DFT results

## Ca₂Zn₃Ga₄Sn (P4̄m2, #115), neutral Ga vacancy (site 2 of 3), 30-atom cell
HSE results
N(E) within ~0.4 eV of E_F: 0.236 states/eV per atom

## Ta₃Mo (P2₁/m, #11), (010) face, 6.9 Å film
GGA-PBEsol results
vacuum work function: 4.80 eV

## La2O3 (C2/m), N substituting for O (6-fold site), under -1% of biaxial strain in the (11-20) plane, 1 in 18
HSE06@PBE results
remark: doubtful
cell spin magnetic moment: 1 Bohr magnetons

## Mg2RuH6 (Fm-3m), (111) surface, 11.4 Å film
HSE results
theoretical band gap E_g: 4.49 eV

## TaW₆ (I4/mmm, #139), (001) face, 11.1 Å film
HSE results
theoretical band gap E_g: 0.00 eV

## W2Si (I4/mcm), neutral C interstitial, 24-atom cell
r²SCAN results
N(E) within ~0.4 eV of E_F: 0.500 states/eV per atom

## Ru₂IrO₆ (P3̄m1, #164), (101̄0) face, 11.9 Å film
HSE results
remark: doubtful
electron affinity (EA): 5.97 eV

## BaTeI (C2/m, #12), neutral antisite I on the Te sublattice, 30-atom cell, from the pure elements
GGA-PBEsol results
ΔE_f: -0.72 eV

## Ga₂Al₂AsSb₃ (Cm, #8)
GGA-PBEsol results
CBM effective mass: 0.05 m0

## RhPt2 (I41/amd), (001) surface, 11.6 Å film
HSE results
remark: doubtful: it includes the strain energy of another functional's geometry
E_surf: 2.45 J m-2

## orthorhombic GdAlO₃, (100) face, 5.3 Å film
PBEsol+SOC results
E_surf: 1.46 J m-2

## PtPd2Ni9 (P4/mmm), Zn substituting for Pt, 1 in 4
GGA-PBEsol results
N(E) within ~0.4 eV of E_F: 1.463 states/eV per atom
spin polarization P close to the Fermi level: -58.69 %
cell spin magnetic moment: 27.07 Bohr magnetons
largest local spin magnetic moment μ_spin: 0.725 Bohr magnetons

## Sn2Pt2S5Se3 (Pm), neutral Sn vacancy (next to 5 S and 1 Se), 24-atom cell
HSE06+D3(BJ) results
theoretical largest gap near E_F: 0.590 eV
theoretical HOMO-LUMO gap: 0.286 eV

## BaPdSe₂ (Cmcm, #63)
GGA-PBEsol results
bulk modulus K: 39 GPa

## Hf₁₅Te₁₀Br₂ (Cm, #8), far pair
HSE results
remark: doubtful: it includes the strain energy of another functional's geometry
pair interaction energy E_int (negative values indicate attraction): 0.008 eV

## Ru4RhAl5, (110) film, about 9 Å thick ({310} on the underlying cubic axes), with Ga for the outermost Al
GGA-PBEsol results
N(E) within ~0.2 eV of E_F: 0.867 states/eV per atom